- Li1 Pd1 [#187], r2SCAN-optimized geometry: r2SCAN (ρ₀λ)_a, constant mean free path 8.97 ×10⁻¹⁶ Ω m², product of bulk resistivity and electron mean free path for current along c, with constant mean free path 34.7 ×10⁻¹⁶ Ω m², ρ×λ figure of merit (constant mean free path, from the isotropic average of the conductivity tensor) 11.9 ×10⁻¹⁶ Ω m²
- bare W(110), reaction Hf(NEtMe)4 → C12H31HfN4* + H* (by C-H scission; Hf(NEtMe)4 = tetrakis(ethylmethylamido)hafnium) at a full inhibitor layer of aniline (bound by aniline → C6H6N* + ½ H2; 2.0 per nm²), 1.48 nm² cell, gas at 10 Pa: transition-state theory on optB88-vdW//r2SCAN+rVV10 (remark: not checked against measurements; an unconfirmed saddle; assumes that the H is carried off; with estimated vibrations) log10 of the net rate per site in s⁻¹ at 150 °C, ignoring competing reactions 2.7, log10 of the net rate per site in s⁻¹ at 250 °C, ignoring competing reactions 0.8, log10 of the net rate per site in s⁻¹ at 350 °C, ignoring competing reactions -0.5
- gas-phase electron-impact dissociative ionization e + NbFCl3 → NbCl3⁺ + F + 2e: ωB97M-V//ωB97X-D3(BJ) (remark: not checked against measurements) thermodynamic threshold (T = 0 K) 13.65 eV
- threefold-coordinated Ge atom with one dangling bond and three Ge neighbours, near the interface between GeO2 and Ge(001), 1.5 Å into the Ge from interface 2, total charge 0, reaction: Ge• + HF → Ge-F + H: r2SCAN (remark: one path at one site in one model; the released atom ends up bonded, not free; more than one step, with one saddle converged; not checked against measurements) ETS relative to neutral DB + HF(g) 1.05 eV
- unimolecular decomposition Mo(CO)(NH3)⁻ → NH3 + Mo(CO)⁻ in vacuum: ωB97M-V//ωB97X-D3(BJ) (remark: not checked against measurements; spin-contaminated; a ground state's spin is unsure) dissociation energy D_0 0.80 eV
- amorphous indium gallium zinc oxide with an atomic ratio of In:Ga:Zn = 1:3:6, Ga atom (neighbours O at 1.82, 1.83 and 1.91 Å; H at 1.60 Å; nearest metal Zn at 2.97 Å; 1.6 Å from the defect) at interstitial H (charge -1; as H on metal; nearest metals Ga at 1.6 Å, Zn at 2.0 Å, Zn at 2.1 Å, Zn at 3.2 Å and Zn at 3.3 Å): HSE06 ΔSCF on r2SCAN geometries (remark: not checked against measurements; a learned potential made the glass; usually not the lowest form at this charge; without the cell's charged background, about 0.2 eV higher per unit of positive charge) Ga 2p binding energy relative to the average for gallium in the defect-free film -0.13 eV
- reduced-density amorphous InGaZnO4 (ρ = 5.24 g cm⁻³), Zn atom (neighbours O at 1.97, 2.03, 2.05 and 2.10 Å; H at 1.76 Å; nearest metal Ga at 3.12 Å; 1.76 Å from the defect) at interstitial H (charge 0; as H on metal; nearest metals Zn at 1.7 Å, Zn at 1.8 Å, In at 3.0 Å, Zn at 3.1 Å and Ga at 3.5 Å): r2SCAN (remark: a learned potential made the glass; the structure isn't a minimum in HSE06; the isotropic part lacks core polarization; this form is never the stable one in HSE06) isotropic ⁶⁷Zn hyperfine coupling constant -58.4 MHz, ⁶⁷Zn hyperfine coupling Axx (smallest-magnitude principal value) -43.4 MHz, principal value of A(⁶⁷Zn) with the second-largest magnitude -56.7 MHz, largest-magnitude principal value of the ⁶⁷Zn hyperfine tensor -75.2 MHz
- freestanding ZrO2 membrane with (011) faces and 8 cation layers, derived from the polar oIII polymorph (Pca2_1), polar along c, F⁻ addition (positive face) paired with O-to-F exchange (negative face), 2 of each per cell, in-plane area 38 Å²: r2SCAN+rVV10 (remark: not checked against measurements; it may have no barrier to the lower form; only metastable; the k-mesh can miss a band edge) Eea relative to the bulk conduction-band edge (positively polarised face) 1.91 eV, χ (bulk CBM, P⁻ surface) 1.61 eV
- SrHfO3 with the perovskite structure, single-domain (001) film, +2% biaxial epitaxial strain, Pnma, apc ≤ bpc, at 0 K and constant strain: LDA (remark: not checked against measurements) mean zero-frequency dielectric permittivity ε(0) 33.4, out-of-plane static dielectric constant 26.2, static κ along the a axis 37.1, static εr along b 37.1, c-axis static κ 26.2
- alpha-quartz SiO2 [P3221], Sn on Si's site, net spin 0 μB at charge 0 and 1 μB at charge -1: DD-r2SCAN (remark: the same atoms are lower as another defect) (−/0) acceptor level above the valence band 8.06 eV, (−/0) acceptor level below the conduction band 2.52 eV
- Al [Fm-3m], interstitial H at the intrinsic stacking fault on (111): r2SCAN (VASP) (remark: not checked against measurements) segregation energy at the lowest-energy site in the fault (negative = bound) -0.036 eV, minimum segregation energy among sites near the fault, negative if attractive -0.042 eV
- free pair of neutral molybdenum and tin atoms, lowest electronic state identified: scalar-relativistic r2SCAN highest occupied one-electron energy level at an internuclear separation of 0.35 Å -5.06 eV, highest occupied one-electron energy level at an internuclear separation of 0.4 Å -4.76 eV, highest occupied one-electron energy level at an internuclear separation of 0.45 Å -4.72 eV, highest occupied one-electron energy level at an internuclear separation of 0.5 Å -4.75 eV, highest occupied one-electron energy level at an internuclear separation of 0.6 Å -4.85 eV, highest occupied one-electron energy level at an internuclear separation of 0.7 Å -4.57 eV
- GaN (wurtzite), Gd content 8.33% of cation sites, (0001) film, εxx = εyy = +1%, single SQS cell (Ga44Gd4N48): r2SCAN (remark: not checked against measurements) c-axis longitudinal speed of sound under open-circuit conditions 7.25 km/s
- amorphous oxide of In and Ga in the atomic ratio 1:5, O atom (neighbours Ga at 1.86 Å (which has 4 O), Ga at 1.88 Å (5 O), Ga at 2.10 Å (5 O)), quenched sample no. 2, free of defects: r2SCAN ΔSCF (remark: not checked against measurements; a learned potential made the glass) O 1s binding energy relative to the average for oxygen in the defect-free film -0.19 eV
- amorphous oxide of In and Zn in the atomic ratio 1:5, O atom (bonded to 1 In and 3 Zn; 3.00 Å from the defect) at an O vacancy holding one H (charge -1; as H on metal; the missing O was bonded to 4 Zn; nearest metals Zn at 1.8 Å, Zn at 1.9 Å, Zn at 2.4 Å, Zn at 2.6 Å and Zn at 3.2 Å): LAK on r2SCAN geometries (remark: such values missed their lab check; a learned potential made the glass; it may ionize in a larger cell; metals trap two of the electrons, and in HSE06 such forms are almost never as stable as charge +1) nuclear quadrupole coupling constant C_Q of ¹⁷O -1.07 MHz
- CCHCHCO(a) → CCHCHC(a) + O(a) on the Rh(111) surface with a preadsorbed oxygen density of 6.0 atoms/nm², slab area 1.01 × 10⁻¹⁴ cm² per cell: r2SCAN+rVV10//rev-vdW-DF2 (remark: the same calculation in rev-vdW-DF2 missed its lab check on clean surfaces' barriers; the layer rearranges into a higher form than its reference, and a lower one may exist; the slab's lower magnetic state isn't used) activation energy (Ea) relative to the adsorbed reactant state 1.96 eV, reverse activation energy relative to the separately adsorbed products 1.75 eV, transition-state destabilization relative to the clean surface, both energies referenced to the gas (positive = less stable) 1.18 eV
- gas-phase dissociative ionization e⁻ + CuF(vtms) → CuF⁺ + SiMe3(vinyl) + 2 e⁻, vtms: vinyltrimethylsilane: ωB97M-V//ωB97X-D3(BJ) (remark: not checked against measurements) thermodynamic threshold (T = 0 K) 12.26 eV
- amorphous In-Ga-Zn oxide (In:Ga:Zn = 5:1:3), O atom (bonded to 2 Ga and 2 Zn; 3.91 Å from the defect) at an O vacancy (charge +2; the missing O was bonded to 1 Ga and 2 Zn; nearest metals Zn at 2.4 Å, Zn at 2.5 Å, Ga at 2.7 Å, In at 2.9 Å and Ga at 3.4 Å): HSE06 on r2SCAN geometries (remark: such values missed their lab check; a learned potential made the glass) nuclear quadrupole coupling constant C_Q of ¹⁷O 3.50 MHz
- amorphous WO3 with 4.1 OH per nm² (a model of tungsten's native oxide), reaction O-[C3H9Si]* + Hf(NMe2)4 → O-Hf(NMe2)3* + [C3H9Si]NMe2 (Hf(NMe2)4 = tetrakis(dimethylamido)hafnium) at a full inhibitor layer of (dimethylamino)trimethylsilane (bound by SiMe3(NMe2) + H* → SiC3H9* + C2H7N; 2.7 per nm²), less one molecule per cell,, 1.46 nm² cell: r2SCAN+rVV10 (remark: not checked against measurements; from a constrained structure, not a true saddle; one patch of a glass that a learned potential made; the constraint may raise the top) ΔETS (vs. separated reactants) 1.35 eV, activation energy Ea referenced to the adsorbed state 2.12 eV
- amorphous indium gallium zinc oxide with an atomic ratio of In:Ga:Zn = 2:2:1, Ga atom (neighbours O at 1.85, 1.88, 1.91 and 2.01 Å; H at 1.63 Å; nearest metal In at 2.98 Å; 1.63 Å from the defect) at interstitial H (charge -1; as H on metal; nearest metals Ga at 1.6 Å, In at 1.9 Å, Ga at 2.7 Å, Zn at 3.1 Å and Ga at 3.2 Å): HSE06 on r2SCAN geometries (remark: such values missed their lab check; a learned potential made the glass; usually not the lowest form at this charge) gallium-71 quadrupolar coupling C_Q -17.0 MHz, EFG tensor asymmetry 0.09
- free pair of neutral hydrogen and scandium atoms, zero of energy at infinitely separated atoms, lowest electronic state obtained: scalar-relativistic Hartree-Fock (remark: not checked against measurements) interatomic potential at 0.6 Å 40.75 eV, interatomic potential at 0.7 Å 24.78 eV, interatomic potential at 0.8 Å 15.71 eV, interatomic potential at 0.9 Å 10.16 eV, interatomic potential at 1 Å 6.503 eV, interatomic potential at 1.1 Å 3.956 eV
- capture of a free electron by vapor-phase C2F5 with dissociation to CF3⁻ + CF2, parent molecule: pentafluoroethyl radical: ωB97M-V//ωB97X-D3(BJ) (remark: not checked against measurements) thermodynamic threshold (T = 0 K) 0.54 eV
- replacement of H2O by F⁻ in aqueous [FeF5(H2O)]²⁻ to form [FeF6]³⁻: ωB97M-V/SMD//B3LYP-D4 with no outer waters (remark: this method missed its lab check; the method's mean absolute error on like measurements is 8.1 log units) base-10 logarithm of the binding constant K at 25 °C 5.4, ΔG°_rxn(25 °C) -30.8 kJ/mol
- Cu [#225], freestanding 0.62 nm (111) film, 3 layers of atoms, upper face decorated with ordered hydrogen adatoms (9 nm⁻²), J ∥ [10-1], T = 300 K, decomposed by projected weight in spheres around the atoms: r2SCAN relative contribution of adsorbed hydrogen to the ballistic conductance 1.9 %, layer-resolved ballistic conductance fraction (layer 1 from the top) 32.9 %, layer-resolved ballistic conductance fraction (layer 2 from the top) 30.9 %, layer-resolved ballistic conductance fraction (layer 3 from the top) 34.2 %
- 4H-SiC, phosphorus–hydrogen complex (P_Si–H_i), at a hexagonal (h) Si lattice site, total spin moment 0 μB in the +2 charge state and 1 μB in the +1 charge state, a metastable rather than ground state in the +2 charge state: HISS (remark: one charge is never the lowest (negative U); the pair isn't bound at some charges; from an extrapolated curve; such values missed their lab check) Franck–Condon shift dFC in charge state +1, from the geometry of charge state +2 1.94 eV
- m-HfO2, lithium atom occupying a hafnium lattice site: r2SCAN with HSE06 band edges + a polaron self-interaction correction (remark: a charge may not be stable; such peaks were too low in GaN) photoluminescence peak energy for radiative recombination of a conduction-band electron with the defect in charge state -2 2.87 eV
- Co_Al at the Σ5 (310)[001] STGB of CsCl-type NiAl, 0.78 nm² per solute atom: r2SCAN (remark: not checked against measurements; the host has moments that may be an artifact) Rice-Wang embrittlement energy per solute atom, signed negative for embrittlers and positive for cohesion enhancers, solute not redistributed after cleavage 0.45 eV, change in ideal work of separation per area, solute remaining where cleavage leaves it 0.09 J/m², FS segregation energy of the solute from a substitutional site in bulk NiAl, solute remaining at the site exposed by cleavage (negative = bound) 0.10 eV
- the product complex of the gas-phase abstraction IrF6 + SiCl3 → IrF5 + SiCl3F, triplet: PW6B95-D3(BJ)//ωB97X-D3(BJ) (remark: not checked against measurements; strong spin-orbit coupling is left out) enthalpy relative to the separated reactants at 298 K -410.2 kJ/mol
- amorphous In-Zn oxide (In:Zn = 1:2), Zn atom (neighbours O at 1.95, 1.96, 1.98 and 2.04 Å; nearest metal Zn at 2.74 Å; 3.92 Å from the defect) at an O vacancy holding one H (charge 0; as H on metal; the missing O was bonded to 4 Zn; nearest metals Zn at 1.7 Å, Zn at 1.8 Å, Zn at 2.3 Å, Zn at 3.2 Å and Zn at 3.4 Å): HSE06 on r2SCAN geometries (remark: not checked against measurements; a learned potential made the glass; the isotropic part lacks core polarization; this form is never the stable one in HSE06) isotropic ⁶⁷Zn hyperfine coupling constant -2.2 MHz, ⁶⁷Zn hyperfine coupling Axx (smallest-magnitude principal value) 1.4 MHz, principal value of A(⁶⁷Zn) with the second-largest magnitude -3.8 MHz, largest-magnitude principal value of the ⁶⁷Zn hyperfine tensor -4.3 MHz
- C [Fd-3m], Sc on C's site, charge +1, no free-carrier scattering, 1e20 defects/cm³: r2SCAN + T-matrix and Boltzmann transport (remark: this method missed its lab check on dopants that give free carriers; rough, as its electronic state depends on the k-points) mean defect-induced phonon scattering rate at 4 THz 260 ns⁻¹, mean defect-induced phonon scattering rate at 6 THz 14 ns⁻¹, mean defect-induced phonon scattering rate at 8 THz 260 ns⁻¹, mean defect-induced phonon scattering rate at 12 THz 120 ns⁻¹, mean defect-induced phonon scattering rate at 16 THz 170 ns⁻¹, mean defect-induced phonon scattering rate at 24 THz 150 ns⁻¹
- an isolated pair of neutral Ga and As atoms, lowest electronic state found, relative to the separate atoms: scalar-relativistic MP2 (remark: not checked against measurements) interatomic potential at 1.2 Å 39.30 eV, interatomic potential at 1.3 Å 24.54 eV, interatomic potential at 1.4 Å 15.02 eV, interatomic potential at 1.5 Å 8.792 eV, interatomic potential at 1.6 Å 4.730 eV, interatomic potential at 1.8 Å 0.503 eV
- hydroxylated α-Al2O3(0001) surface with 15.3 bridging OH groups per nm², surface O atom (bonded to H and Al, and to Si of the adsorbate; donating 2 H bonds to O; 0.3 Å above the adsorbate-free surface's top heavy atom) beside intact adsorbed SiH2Cl2, θ = 0.73 nm⁻²: r2SCAN+rVV10 (remark: a bond of the surface opens) O-H bond distance 1.00 angstrom, O-Al bond distance 1.98 angstrom, surface–adsorbate O–Si bond length 1.74 angstrom, r(H···O) of the shortest donated H-bond 1.89 angstrom